[r2SCAN+rVV10] planar-constrained hexagonal h-GaN with 16.7% of the cations replaced by B, wz (0001) in-plane lattice, ε∥ = 0%, 1 SQS, Ga40B8N48 (remark: not checked against measurements): energy relative to the wurtzite film = 415.5 meV per formula unit